Pd3In2S2 (R-3m, no. 166) was studied in r2SCAN+D3(BJ), where its E_f equals -0.58 eV atom⁻¹. LaSr4 (R-3m, no. 166) was studied in DFT (LDA), where its E_f equals 0.12 eV atom⁻¹. Pt2Mo-type MoNi2 was studied in PET-OMat-S (machine-learned potential), where its E_f equals -0.09 eV atom⁻¹. Within vdW-DF3-opt1, CaPd3Ge (P4mm, no. 99) is found to have an E_f of -0.68 eV atom⁻¹. Within DFT-PBEsol, AuZnIn2 (P63/mmc, no. 194) is found to have an E_f of -0.04 eV atom⁻¹. Ag3In2Ge (P6/mmm, no. 191) was studied in DFT-HSE06, where its E_f equals 0.17 eV atom⁻¹. Within DFT (LDA), CaMg2Zn3 (P4/mmm, no. 123) (remark: doubtful: it includes the strain energy of another functional's geometry) is found to have an E_f of -0.12 eV atom⁻¹. Within HSE06+D3(BJ), Pt3STeSe4 (P1) (remark: doubtful: it relaxed to a cell whose proportions differ from the given one's by over 8%) is found to have an E_f of -0.47 eV atom⁻¹. Within DFT-HSE06, Ba3Sr2N2S2 (Cm, no. 8) is found to have an E_f of -1.18 eV atom⁻¹. Within DFT-r2SCAN, CsNaSn2Cl6 (R3, no. 146) is found to have an E_f of -1.56 eV atom⁻¹. Within vdW-DF-cx, InCu4Sn (F-43m, no. 216) is found to have an E_f of -0.01 eV atom⁻¹. Within PET-OMAD-S (machine-learned potential), Ca2GaAl (Cmcm) is found to have an E_f of -0.38 eV atom⁻¹.